{"formula": "wurtzite AlN", "sg": "P63mc", "case": "Re_Al, charge +3, spin 1/2, about Cs symmetry, nucleus: N with 1 Re at 1.88 Å and 3 Al at 1.99 to 2.01 Å, 1.88 Å from the atom with the most spin", "xc": "r2SCAN on HSE06 geometries", "¹⁴N quadrupole coupling constant e²qQ/h [MHz]": -1.28, "Voronoi atomic spin population ρ [electrons]": 0.079}
{"formula": "hexagonal BN", "case": "Va_B, at the measured lattice, charge 0, spin 1/2, about C2v symmetry, nucleus: N with 2 B at 1.41 Å, 2.76 Å from the atom with the most spin", "xc": "r2SCAN on HSE06 geometries", "remark": "may be spin-contaminated", "¹⁴N quadrupole coupling constant e²qQ/h [MHz]": 5.43, "Voronoi atomic spin population ρ [electrons]": -0.717}